HSE06 predicts that MgIn₂Se₄ (#111) has a volume of 28.9 Å³ per atom.
HSE06 predicts that YZnSn₂ (#129) has a lowest optical phonon at the zone centre (negative if imaginary) of 59.82 cm⁻¹.
r2SCAN predicts that ordered NaCaAs₀.₅P₀.₅ (#115) has a highest zone-centre vibration of the computed cell of 254.1 cm⁻¹ and an energy of mixing from NaCaP and NaCaAs in the F-43m structure of 1.888 meV/atom.
rVV10 predicts that 1T-SiTe₂ (-1.2% biaxial strain in the (0001) plane) (remark: doubtful) has a density of states within about 0.2 eV of the Fermi level of 0.511 states/eV per atom and a mean Fermi velocity of 5.468 10⁵ m/s.
r2SCAN gives KBr₃ (#2) (remark: without LO-TO splitting) a highest zone-center phonon frequency of 166 cm⁻¹.
SevenNet-l3i5 (machine-learned potential) predicts that Ir₅Pt₃ (#123) (remark: without LO-TO splitting) has a highest zone-center phonon frequency of 175 cm⁻¹.
PBEsol predicts that Pb₃Si₅ (#8) has a volume of 26.6 Å³ per atom.
PBEsol gives GaSb (#166) (-2% uniaxial strain along [0001]) an energy relative to the unstrained cell of 3.211 meV/atom and a uniaxial stress, positive in tension of -1.808 GPa.
r²SCAN+rVV10 predicts that Ba2Zr2AsP (Imma) has a calculated band gap of 0.00 eV.
LDA predicts that GeSbSe₃ (#148) (+1% uniaxial strain along [1-100]) has a calculated band gap of 0.00 eV.
PBEsol predicts that GaAl₄BAs₆ (#8) has a bulk modulus of 77 GPa.
PET-OMat-S (machine-learned potential) gives ZrNbAl₄ (#216) (+0.5% biaxial strain in the (001) plane) an energy relative to the unstrained cell of 0.676 meV/atom and a mean in-plane stress, positive in tension of 1.297 GPa.
PET-OMAD-S (machine-learned potential) gives Ag₂CdSiS₂Se₂ (#42) a volume of 23.2 Å³ per atom.
r2SCAN predicts that Na₃HgF₆ (#146) (remark: without LO-TO splitting) has a highest zone-center phonon frequency of 409 cm⁻¹.
HSE12s predicts that HfZr2N3 (P-6m2) (on the lattice of HfNb2N3) has a calculated band gap of 0.00 eV.
r²SCAN+rVV10 gives Ba3Cu2O5 (Immm) a density of states within about 0.2 eV of the Fermi level of 0.205 states/eV per atom.
r2SCAN predicts that Cs₂SrMnI₂Br₄ (#139) has a net magnetic moment of 0.50 μB per atom.
optB88-vdW gives W2RuIr (I4/mmm) a calculated band gap of 0.00 eV.
PBEsol predicts that MgV₂S₆ (#12) has a lowest optical phonon at the zone centre (negative if imaginary) of 77.55 cm⁻¹.
r2SCAN gives BaHBrCl (#6) (+1% biaxial strain in the (001) plane) a lattice constant a of 5.383 Å, a lattice constant b of 5.432 Å, a lattice constant c of 7.520 Å, a density of 3.832 g/cm³, a mean distance to the nearest neighbour of 2.530 Å and a shortest distance from Ba to its first shell of neighbours of 3.258 Å.
r2SCAN gives Na₂CaCd₂Te₄ (#12) a calculated band gap of 1.64 eV.
r²SCAN+SOC gives HfSn2Se5Te (Cm) (remark: doubtful: it includes the strain energy of another functional's geometry) a formation energy of -0.69 eV per atom.
r2SCAN gives Rh₂PdAl (#139) a resistivity at 300 K of 51.0 μΩ cm.
r2SCAN predicts that Al₂NP (#156) (at 4.5 GPa) has a lattice constant a of 3.430 Å, a lattice constant c of 17.02 Å, a density of 2.843 g/cm³, a mean distance to the nearest neighbour of 2.015 Å, a shortest distance from P to its first shell of neighbours of 2.219 Å and a longest distance from P to its first shell of neighbours of 2.337 Å.